DFT results

## PdFeZn2 in P4/mmm
GGA-PBE results
lowest zone-centre optic mode frequency (negative when imaginary): 114.3 1/cm

## Y₂Sc₂GaN₅ in R3m, rhombohedral
SevenNet-l3i5 (machine-learned potential) results
lowest zone-centre optic mode frequency (negative when imaginary): 80.37 1/cm

## BaSnS₂ in R3̄m, rhombohedral, on the lattice of PbSnS2
GGA-PBE results
lowest zone-centre optic mode frequency (negative when imaginary): 69.69 1/cm

## ScHF in F4̄3m, cubic
SevenNet-0 (machine-learned potential) results
lowest zone-centre optic mode frequency (negative when imaginary): 49.37 1/cm

## HgPbSSe in Pmm2
r²SCAN results
lowest zone-centre optic mode frequency (negative when imaginary): 11.07 1/cm

## TiTa in Cmmm, orthorhombic, +3% biaxial strain in the (001) plane
EAM (force field) results
lowest zone-centre optic mode frequency (negative when imaginary): 74.49 1/cm

## Rb2SrBaBr6 in P21/c
SevenNet-0 (machine-learned potential) results
lowest zone-centre optic mode frequency (negative when imaginary): 15.58 1/cm

## HfNbO₄ in P4̄m2, tetragonal
MACE-MPA-0 (machine-learned potential) results
lowest zone-centre optic mode frequency (negative when imaginary): 60.40 1/cm

## ScPb2SbO6 in Fm-3m
SevenNet-0 (machine-learned potential) results
lowest zone-centre optic mode frequency (negative when imaginary): -131.3 1/cm

## B₃N₂P in Imm2, orthorhombic, +4.5% shear strain between [001] and [100]
GGA-PBE results
lowest zone-centre optic mode frequency (negative when imaginary): 368.4 1/cm

## SnSi₃ in P3m1, trigonal, -0.8% uniaxial strain along [11-20]
PET-OMAD-S (machine-learned potential) results
lowest zone-centre optic mode frequency (negative when imaginary): 61.20 1/cm

## hexagonal La₂O₃, +3% biaxial strain in the (0001) plane, other dimensions held
GGA-PBEsol results
lowest zone-centre optic mode frequency (negative when imaginary): 96.01 1/cm
one-third of the trace of the high-frequency dielectric tensor: 4.837
directionally averaged long-wavelength refractive index: 2.199
double refraction (n_e − n_o): 0.001
measured: unstrained La2O3 (P-3m1): electronic permittivity 4 (refractive index squared), refractive index 1.89 (at 2000 nm)

## rutile-type MgF₂
GGA-PBE results
lowest zone-centre optic mode frequency (negative when imaginary): 88.59 1/cm
one-third of the trace of the high-frequency dielectric tensor: 1.971
measured: electronic permittivity 1.9 (rutile)

## L12 LuAl₃
GGA-PBE results
lowest zone-centre optic mode frequency (negative when imaginary): 169.8 1/cm

## Cs₂GeCl₆ in Fm3̄m, cubic
GGA-PBE results
lowest zone-centre optic mode frequency (negative when imaginary): 51.05 1/cm

## Ga₂PAs in Pmn2₁, orthorhombic, +1% biaxial strain in the (001) plane
GGA-PBEsol results
lowest zone-centre optic mode frequency (negative when imaginary): 72.59 1/cm

## CdHg₃Se₄ in P4̄3m, cubic, -0.5% biaxial strain in the (001) plane
PET-MAD-S 1.6 (machine-learned potential) results
lowest zone-centre optic mode frequency (negative when imaginary): 13.20 1/cm

## Hg6SeS2Te3 in P31m, on the lattice of Cd6SeS2Te3
GGA-PBEsol results
lowest zone-centre optic mode frequency (negative when imaginary): 13.41 1/cm

## wurtzite InSb
PET-OMAD-S (machine-learned potential) results
lowest zone-centre optic mode frequency (negative when imaginary): 33.81 1/cm

## CaCd2P2 in P-3m1, +0.8% uniaxial strain along [11-20]
GGA-PBEsol results
lowest zone-centre optic mode frequency (negative when imaginary): 75.24 1/cm

## Pb3Se2Te in P-3m1, +1.5% biaxial strain in the (0001) plane, other dimensions held
GGA-PBEsol results
lowest zone-centre optic mode frequency (negative when imaginary): 27.12 1/cm

## L10 TiGa, +2.4% biaxial strain in the (001) plane
GGA-PBE results
lowest zone-centre optic mode frequency (negative when imaginary): 188.8 1/cm

## hexagonal-diamond Ge in P6₃/mmc, hexagonal, +3% uniaxial strain along [11-20]
GFN1-xTB (tight binding) results
lowest zone-centre optic mode frequency (negative when imaginary): 49.85 1/cm

## cubic BaZrO₃, -1.2% biaxial strain in the (110) plane
PET-MAD-S 1.6+D3(BJ) (machine-learned potential) results
lowest zone-centre optic mode frequency (negative when imaginary): 105.6 1/cm

## HfSSe in P3m1, trigonal
PET-OMAD-S+D3(BJ) (machine-learned potential) results
lowest zone-centre optic mode frequency (negative when imaginary): 114.0 1/cm

## Sn₂GeSi₅ in P3m1, trigonal
SevenNet-l3i5 (machine-learned potential) results
lowest zone-centre optic mode frequency (negative when imaginary): 29.49 1/cm

## In₃GaSb₄ in R3m, rhombohedral
MACE-MPA-0 (machine-learned potential) results
lowest zone-centre optic mode frequency (negative when imaginary): 29.41 1/cm

## Co₂Ni₂GeSi₃ in Pm, monoclinic
MACE-MPA-0 (machine-learned potential) results
lowest zone-centre optic mode frequency (negative when imaginary): 133.9 1/cm

## Ga6P5As in P3m1, +2.25% shear strain between [0001] and [1-100]
GGA-PBEsol results
lowest zone-centre optic mode frequency (negative when imaginary): 44.51 1/cm

## CaMgAsI in Pmm2
PET-OMat-S+D3(BJ) (machine-learned potential) results
lowest zone-centre optic mode frequency (negative when imaginary): 23.74 1/cm

## Na₂HCl in R3̄m, rhombohedral
GGA-PBEsol results
lowest zone-centre optic mode frequency (negative when imaginary): 130.9 1/cm

## Na₂NBr in P6̄m2, hexagonal
PET-MAD-S 1.6 (machine-learned potential) results
lowest zone-centre optic mode frequency (negative when imaginary): 38.77 1/cm